formula; symmetry; system; functional; remark; result; observed
(100) Rh₃In surface; I4/mmm; 5.9 Å film; r2SCAN+SOC; -; γ_surf 2.00 J m-2; -
MnFePd₃Ni₃; P4mm; Zn replacing Mn (ZnMn), 1 in 4; PET-OMat-S (machine-learned potential); -; ΔE_sub -0.29 eV; -
BaAg2GaSn; P4/nmm; (100) surface, 4.7 Å film; vdW-DF3-opt2; -; density of states within about 0.2 eV of the Fermi energy 0.593 states/eV per atom; -
(001) NbRh surface; P2₁/m; 9.7 Å film; GAM; -; computed band-gap energy 0.00 eV; bulk NbRh (L1_0, P4/mmm): band gap = 0 eV (a metal, no gap)
Y₈Ni; P-62m; -; PET-OMat-S (machine-learned potential); -; compression modulus 40 GPa; -
Zr₂CoNiSb₂; Fdd2; Rh replacing Co (RhCo), 1 in 4; PET-OMat-S (machine-learned potential); -; ΔE_sub -0.52 eV; -
Hf4ZrC2N3; I4mm; (110) surface, 4.6 Å film; GGA-PBEsol; -; E_vac − E_F 3.03 eV; -
(010) SrBiO₂Br surface; P2₁/m; 4.2 Å film; GGA-PBEsol; -; computed direct band gap 3.179 eV; -
(100) RbNaSe surface; P4/nmm; 7.2 Å film; HSE; -; computed direct band gap 2.340 eV; -
MgNi₂Si₂; I4/mmm; -; vdW-DF3-opt2; -; computed band-gap energy 0.00 eV; -
(10-10) PbSnS₂ surface; P-3m1; 11.9 Å film; HSE; doubtful: it includes the strain energy of another functional's geometry; γ_surf 0.15 J m-2; -
FeCo3Ni2; C2/m; -; r²SCAN; -; computed band-gap energy 0.00 eV; -